DFT results

According to r²SCAN+rVV10, a top Al atom (originally bonded to 3 O and 3 F) carrying 3 SCH3 (the surface has 3 F fewer) on fluorinated α-Al$_{2}$O$_{3}$(0001) with 15.3 F/nm² (in-plane supercell area: 1.37 nm2) has a Bader partial charge on the aluminum atom of 2.42 e, a total Bader charge on the ligands of -2.25 e, an outward displacement of the Al atom of 2.44 angstrom, a minimum Al-surface bond length of 1.72 angstrom and a N$_{b}$(Al–surface), remaining of 1.
According to HSE06, an adatom of Al on free-standing puckered monolayer GeSe (remark: the same atoms are lower as another defect; such sites, shapes and spins missed their lab check) has a net atomic charge of Al from Bader analysis, charge state 0 of 1.40 e, a total spin magnetisation (q = -1) of 0.0 Bohr magnetons, a d$_{NN}$(Al–Ge), q = -1 of 2.60 angstrom and a net atomic charge of Al from Bader analysis, charge state -1 of 0.84 e.
According to r²SCAN+rVV10, a top Al atom (originally bonded to 6 F) carrying 3 dmae (the surface has 3 F fewer; dmae = 2-dimethylaminoethoxide) on α-AlF3(01-12) at its sixfold site (1.92 nm² cell) (remark: a state may be metastable) has a Bader partial charge on the aluminum atom of 2.63 e, a total Bader charge on the ligands of -2.39 e, an outward displacement of the Al atom of -0.21 angstrom, a minimum Al-surface bond length of 1.80 angstrom and a N$_{b}$(Al–surface), remaining of 3.